Crystal; Case; Theory; Remark; Result
a-In–Ga–Zn–O with cation ratio In:Ga:Zn = 1:3:2; "hydroxyl's O at interstitial H (charge -1; with two electrons trapped on metals)"; r²SCAN; "such values missed their lab check; a learned potential made the glass; some sites may ionize in a larger cell; some sites include a lasting rearrangement of the glass; most sites are probably less stable than at charge +1"; "size of the quadrupole coupling C_Q of ¹⁷O (mean over 33 sites) 5.90 MHz; size of the quadrupole coupling C_Q of ¹⁷O (lowest of 33 sites) 2.14 MHz; size of the quadrupole coupling C_Q of ¹⁷O (highest of 33 sites) 7.73 MHz; scatter (1σ) of the size of the quadrupole coupling C_Q of ¹⁷O (over 33 sites) 1.13 MHz; size of the quadrupole coupling C_Q of ¹⁷O (mean over the 8 sites where it's bonded to 1 Ga and 1 Zn) 6.45 MHz; size of the quadrupole coupling C_Q of ¹⁷O (mean over the 7 sites where it's bonded to 1 In, 1 Ga and 1 Zn) 5.49 MHz"
amorphous InGaO_x (In/Ga = 1/1); O atom (of those within 4 Å) whose 1s level changes most at an O vacancy (charge 0); LAK on r²SCAN geometries; "such values missed their lab check; a learned potential made the glass; some sites may ionize in a larger cell; some sites aren't minima in HSE06; some sites include a lasting rearrangement of the glass"; "size of the quadrupole coupling C_Q of ¹⁷O (mean over the 3 sites where it's bonded to 2 In and 2 Ga) 3.10 MHz; size of the quadrupole coupling C_Q of ¹⁷O (mean over the 3 sites where it's bonded to 3 In) 3.81 MHz; size of the quadrupole coupling C_Q of ¹⁷O (mean over the 3 sites where it's bonded to 3 In and 1 Ga) 3.05 MHz; size of the quadrupole coupling C_Q of ¹⁷O (mean over the 5 sites where it's bonded to 1 In and 2 Ga) 4.79 MHz"
amorphous InGaO_x (In/Ga = 3/1); O atom (of those within 4 Å) whose 1s level changes most at interstitial H (charge -1); LAK on r²SCAN geometries; "such values missed their lab check; a learned potential made the glass; some sites may ionize in a larger cell; some sites aren't minima in HSE06; some sites include a lasting rearrangement of the glass; most sites probably have a lower form"; "size of the quadrupole coupling C_Q of ¹⁷O (mean over 34 sites) 3.57 MHz; size of the quadrupole coupling C_Q of ¹⁷O (lowest of 34 sites) 0.92 MHz; size of the quadrupole coupling C_Q of ¹⁷O (highest of 34 sites) 5.97 MHz; scatter (1σ) of the size of the quadrupole coupling C_Q of ¹⁷O (over 34 sites) 1.37 MHz; size of the quadrupole coupling C_Q of ¹⁷O (mean over the 8 sites where it's bonded to 2 In and 1 Ga) 4.44 MHz; size of the quadrupole coupling C_Q of ¹⁷O (mean over the 10 sites where it's bonded to 3 In) 3.80 MHz"
a-In–Ga–Zn–O with cation ratio In:Ga:Zn = 1:1:2; O atom (of those within 4 Å) whose 1s level changes most at an O vacancy holding two H (charge 0); HSE06 on r²SCAN geometries; "such values missed their lab check; a learned potential made the glass; some sites include a lasting rearrangement of the glass"; "size of the quadrupole coupling C_Q of ¹⁷O (mean over 8 sites) 2.77 MHz; size of the quadrupole coupling C_Q of ¹⁷O (lowest of 8 sites) 1.18 MHz; size of the quadrupole coupling C_Q of ¹⁷O (highest of 8 sites) 5.46 MHz; scatter (1σ) of the size of the quadrupole coupling C_Q of ¹⁷O (over 8 sites) 1.48 MHz"
amorphous In-Zn oxide (In:Zn = 2:1); O atom (of those within 4 Å) whose 1s level changes most at an O vacancy (charge 0); HSE06 on r²SCAN geometries; "such values missed their lab check; a learned potential made the glass; some sites may ionize in a larger cell; some sites aren't minima in HSE06; some sites include a lasting rearrangement of the glass"; "size of the quadrupole coupling C_Q of ¹⁷O (mean over 23 sites) 3.53 MHz; size of the quadrupole coupling C_Q of ¹⁷O (lowest of 23 sites) 1.19 MHz; size of the quadrupole coupling C_Q of ¹⁷O (highest of 23 sites) 5.98 MHz; scatter (1σ) of the size of the quadrupole coupling C_Q of ¹⁷O (over 23 sites) 1.60 MHz; size of the quadrupole coupling C_Q of ¹⁷O (mean over the 7 sites where it's bonded to 3 In) 5.39 MHz; size of the quadrupole coupling C_Q of ¹⁷O (mean over the 6 sites where it's bonded to 3 In and 1 Zn) 2.49 MHz"
a-In–Ga–Zn–O with cation ratio In:Ga:Zn = 5:1:3; O atom (of those within 4 Å) whose 1s level changes most at an O vacancy (charge 0); HSE06 on r²SCAN geometries; "such values missed their lab check; a learned potential made the glass; some sites may ionize in a larger cell; some sites aren't minima in HSE06"; "size of the quadrupole coupling C_Q of ¹⁷O (mean over 21 sites) 4.32 MHz; size of the quadrupole coupling C_Q of ¹⁷O (lowest of 21 sites) 1.91 MHz; size of the quadrupole coupling C_Q of ¹⁷O (highest of 21 sites) 6.55 MHz; scatter (1σ) of the size of the quadrupole coupling C_Q of ¹⁷O (over 21 sites) 1.26 MHz; size of the quadrupole coupling C_Q of ¹⁷O (mean over the 6 sites where it's bonded to 2 In and 1 Ga) 5.10 MHz; size of the quadrupole coupling C_Q of ¹⁷O (mean over the 5 sites where it's bonded to 3 In and 1 Zn) 3.71 MHz"
amorphous InZnO_x (In/Zn = 1/1); O atom (of those within 4 Å) whose 1s level changes most at an O vacancy holding two H (charge 0); HSE06 on r²SCAN geometries; "such values missed their lab check; a learned potential made the glass; some sites aren't minima in HSE06; some sites include a lasting rearrangement of the glass"; "size of the quadrupole coupling C_Q of ¹⁷O (mean over 7 sites) 2.78 MHz; size of the quadrupole coupling C_Q of ¹⁷O (lowest of 7 sites) 1.38 MHz; size of the quadrupole coupling C_Q of ¹⁷O (highest of 7 sites) 5.38 MHz; scatter (1σ) of the size of the quadrupole coupling C_Q of ¹⁷O (over 7 sites) 1.42 MHz"
amorphous InZnO_x (In/Zn = 1/2); O atom (of those within 4 Å) whose 1s level changes most at an O vacancy (charge +2); HSE06 on r²SCAN geometries; "such values missed their lab check; a learned potential made the glass; some sites aren't minima in HSE06; some sites include a lasting rearrangement of the glass"; "size of the quadrupole coupling C_Q of ¹⁷O (mean over 31 sites) 3.29 MHz; size of the quadrupole coupling C_Q of ¹⁷O (lowest of 31 sites) 1.35 MHz; size of the quadrupole coupling C_Q of ¹⁷O (highest of 31 sites) 5.85 MHz; scatter (1σ) of the size of the quadrupole coupling C_Q of ¹⁷O (over 31 sites) 1.21 MHz; size of the quadrupole coupling C_Q of ¹⁷O (mean over the 3 sites where it's bonded to 2 In and 1 Zn) 4.16 MHz; size of the quadrupole coupling C_Q of ¹⁷O (mean over the 8 sites where it's bonded to 2 In and 2 Zn) 3.00 MHz"
amorphous InZnO_x (In/Zn = 5/1); O atom (of those within 4 Å) whose 1s level changes most at interstitial H (charge -1); r²SCAN; "such values missed their lab check; a learned potential made the glass; some sites aren't minima in HSE06; some sites include a lasting rearrangement of the glass; most sites probably have a lower form"; "size of the quadrupole coupling C_Q of ¹⁷O (mean over 30 sites) 3.35 MHz; size of the quadrupole coupling C_Q of ¹⁷O (lowest of 30 sites) 1.50 MHz; size of the quadrupole coupling C_Q of ¹⁷O (highest of 30 sites) 5.80 MHz; scatter (1σ) of the size of the quadrupole coupling C_Q of ¹⁷O (over 30 sites) 1.30 MHz; size of the quadrupole coupling C_Q of ¹⁷O (mean over the 11 sites where it's bonded to 3 In) 4.31 MHz; size of the quadrupole coupling C_Q of ¹⁷O (mean over the 9 sites where it's bonded to 3 In and 1 Zn) 2.63 MHz"
amorphous Ga-Zn oxide (Ga:Zn = 2:1); O atom (of those within 4 Å) whose 1s level changes most at interstitial H (charge -1); HSE06 on r²SCAN geometries; "such values missed their lab check; a learned potential made the glass; some sites include a lasting rearrangement of the glass; most sites probably have a lower form"; "size of the quadrupole coupling C_Q of ¹⁷O (mean over 32 sites) 4.54 MHz; size of the quadrupole coupling C_Q of ¹⁷O (lowest of 32 sites) 2.11 MHz; size of the quadrupole coupling C_Q of ¹⁷O (highest of 32 sites) 6.61 MHz; scatter (1σ) of the size of the quadrupole coupling C_Q of ¹⁷O (over 32 sites) 1.32 MHz; size of the quadrupole coupling C_Q of ¹⁷O (mean over the 14 sites where it's bonded to 2 Ga and 1 Zn) 4.96 MHz; size of the quadrupole coupling C_Q of ¹⁷O (mean over the 4 sites where it's bonded to 2 Ga and 2 Zn) 2.63 MHz"
a-In–Ga–Zn–O with cation ratio In:Ga:Zn = 3:1:2; O atom (of those within 4 Å) whose 1s level changes most at an O vacancy (charge 0); LAK on r²SCAN geometries; "such values missed their lab check; a learned potential made the glass; some sites may ionize in a larger cell; some sites include a lasting rearrangement of the glass"; "size of the quadrupole coupling C_Q of ¹⁷O (mean over 24 sites) 2.98 MHz; size of the quadrupole coupling C_Q of ¹⁷O (lowest of 24 sites) 0.29 MHz; size of the quadrupole coupling C_Q of ¹⁷O (highest of 24 sites) 5.73 MHz; scatter (1σ) of the size of the quadrupole coupling C_Q of ¹⁷O (over 24 sites) 1.19 MHz; size of the quadrupole coupling C_Q of ¹⁷O (mean over the 5 sites where it's bonded to 3 In and 1 Zn) 1.80 MHz; size of the quadrupole coupling C_Q of ¹⁷O (mean over the 5 sites where it's bonded to 1 In, 1 Ga and 2 Zn) 3.13 MHz"
amorphous InGaZnO₄ (a-InGaZnO₄); O atom (of those within 4 Å) whose 1s level changes most at interstitial H (charge -1); LAK on r²SCAN geometries; "such values missed their lab check; a learned potential made the glass; some sites aren't minima in HSE06; some sites include a lasting rearrangement of the glass; most sites probably have a lower form"; "size of the quadrupole coupling C_Q of ¹⁷O (mean over 66 sites) 3.40 MHz; size of the quadrupole coupling C_Q of ¹⁷O (lowest of 66 sites) 0.98 MHz; size of the quadrupole coupling C_Q of ¹⁷O (highest of 66 sites) 5.68 MHz; scatter (1σ) of the size of the quadrupole coupling C_Q of ¹⁷O (over 66 sites) 1.26 MHz; size of the quadrupole coupling C_Q of ¹⁷O (mean over the 4 sites where it's bonded to 2 Ga and 1 Zn) 4.84 MHz"
a-In–Ga–Zn–O with cation ratio In:Ga:Zn = 2:3:1; hydroxyl's O at an O vacancy holding two H (charge +2); LAK on r²SCAN geometries; "such values missed their lab check; a learned potential made the glass; some sites include a lasting rearrangement of the glass"; "size of the quadrupole coupling C_Q of ¹⁷O (mean over 8 sites) 6.16 MHz; size of the quadrupole coupling C_Q of ¹⁷O (lowest of 8 sites) 5.19 MHz; size of the quadrupole coupling C_Q of ¹⁷O (highest of 8 sites) 7.08 MHz; scatter (1σ) of the size of the quadrupole coupling C_Q of ¹⁷O (over 8 sites) 0.66 MHz"
amorphous Ga-Zn oxide (Ga:Zn = 1:5); O atom (of those within 4 Å) whose 1s level changes most at an O vacancy holding one H (charge +1); r²SCAN; "such values missed their lab check; a learned potential made the glass; some sites include a lasting rearrangement of the glass"; "size of the quadrupole coupling C_Q of ¹⁷O (mean over the 4 sites where it's bonded to 3 Zn) 4.45 MHz; size of the quadrupole coupling C_Q of ¹⁷O (mean over the 3 sites where it's bonded to 4 Zn) 2.68 MHz"
amorphous In-Ga-Zn oxide (In:Ga:Zn = 2:1:1); "hydroxyl's O at interstitial H (charge -1; with two electrons trapped on metals)"; LAK on r²SCAN geometries; "such values missed their lab check; a learned potential made the glass; most sites may ionize in a larger cell; some sites aren't minima in HSE06; most sites include a lasting rearrangement of the glass; most sites are probably less stable than at charge +1"; "size of the quadrupole coupling C_Q of ¹⁷O (mean over 33 sites) 5.58 MHz; size of the quadrupole coupling C_Q of ¹⁷O (lowest of 33 sites) 2.18 MHz; size of the quadrupole coupling C_Q of ¹⁷O (highest of 33 sites) 7.27 MHz; scatter (1σ) of the size of the quadrupole coupling C_Q of ¹⁷O (over 33 sites) 1.05 MHz; size of the quadrupole coupling C_Q of ¹⁷O (mean over the 6 sites where it's bonded to 2 In and 1 Zn) 5.86 MHz"
amorphous Ga₂O₃ (a-Ga₂O₃); hydroxyl's O at interstitial H (charge +1); HSE06 on r²SCAN geometries; "such values missed their lab check; a learned potential made the glass; some sites include a lasting rearrangement of the glass"; "size of the quadrupole coupling C_Q of ¹⁷O (mean over 31 sites) 6.30 MHz; size of the quadrupole coupling C_Q of ¹⁷O (lowest of 31 sites) 3.15 MHz; size of the quadrupole coupling C_Q of ¹⁷O (highest of 31 sites) 8.21 MHz; scatter (1σ) of the size of the quadrupole coupling C_Q of ¹⁷O (over 31 sites) 1.09 MHz; size of the quadrupole coupling C_Q of ¹⁷O (mean over the 26 sites where it's bonded to 2 Ga) 6.61 MHz; size of the quadrupole coupling C_Q of ¹⁷O (mean over the 5 sites where it's bonded to 3 Ga) 4.69 MHz"